| formula | symmetry | case | functional | remark | result | measured |
|---|---|---|---|---|---|---|
| CsRbPdSi2 | P3m1 | - | DFT-LDA | - | bulk modulus 22 GPa | - |
| Sc4CdCu2Zn | No. 166 | -0.75% (0001) biaxial strain | r2SCAN meta-GGA | - | strain component in the direction normal to (0001) 0.456 % | - |
| Li3MgAl4 | No. 115 | - | r2SCAN meta-GGA | - | density of electronic states g(E) within roughly 0.2 eV on either side of the Fermi level 0.365 states/eV per atom | - |
| HfTa2TiO8 | No. 10 | - | SCAN | doubtful: it includes the strain energy of another functional's geometry | formation energy per atom -3.2 eV/atom | - |
| BaGe7P12 | No. 148 | - | MACE-MPA-0 (machine-learned potential) | without LO-TO splitting | highest optical phonon frequency at Γ 363 cm^-1 | - |
| 3R-indium monoselenide | - | under biaxial strain of +2.4% in the (10-10) plane, other dimensions fixed | DFT-LDA | - | calculated bandgap 0.2 eV | unstrained InSe (γ, R3m): band gap 1.25 eV (single crystal, 298 K, PL peak energy, exfoliated multilayer flake about 20 nm thick, photoluminescence) |
| 3R-tungsten disulfide | No. 160 | uniaxially strained by +1.5% along [1-100] | SevenNet-l3i5+D3(BJ) (machine-learned potential) | - | strain energy per atom 1.943 meV atom⁻¹; uniaxial tensile stress (negative in compression) 2.395 GPa | - |
| PbMgYTaO6 | F-43m | - | r2SCAN meta-GGA | - | mean atomic volume 12 A^3/atom | - |